tetragonal yttrium palladium telluride Y2Pd9Te [P4/mmm]; r2SCAN meta-GGA; bulk modulus: 140 GPa
hexagonal Ba5(O2)(PO4)3 [P6_3/m]; r2SCAN meta-GGA; bulk modulus: 70 GPa
orthorhombic scandium molybdenum boride ScMoB3 [Cmcm]; r2SCAN meta-GGA; bulk modulus: 250 GPa
YSiTe3 [P-31m]; r²SCAN+rVV10; bulk modulus: 23 GPa
monoclinic copper scandium telluride Cu2ScTe3 [C2/m]; r²SCAN+rVV10; bulk modulus: 44 GPa
orthorhombic SrScO(BO3) [Pnma]; r2SCAN meta-GGA; bulk modulus: 121 GPa
SrCa2Si3O9 [P-1]; r2SCAN meta-GGA; bulk modulus: 84 GPa
rhombohedral titanium aluminum carbide Ti2AlC [R-3m]; r2SCAN meta-GGA; bulk modulus: 142 GPa [experimental value: Ti2AlC (MAX phase, P63/mmc): bulk modulus = 144 GPa]
W3MoTe2Se6 [P3m1]; r²SCAN+rVV10; bulk modulus: 49 GPa
RbV3O6(SeO3)2 [P63]; r2SCAN meta-GGA; bulk modulus: 41 GPa
Ta4Nb3Ni6 [R-3m]; r2SCAN meta-GGA; bulk modulus: 223 GPa
cubic magnesium copper silicide Mg6Cu16Si7 [Fm-3m]; r2SCAN meta-GGA; bulk modulus: 123 GPa
cubic palladium platinum silver antimonide PdPtAgSb [F-43m]; r2SCAN meta-GGA; bulk modulus: 147 GPa
MnP-type molybdenum monoarsenide [Pnma]; r2SCAN meta-GGA; bulk modulus: 179 GPa
Ir2TiGa [I4/mmm]; r2SCAN meta-GGA; bulk modulus: 253 GPa
triclinic TiNb3(PO4)6 [P1]; r²SCAN+U; bulk modulus: 73 GPa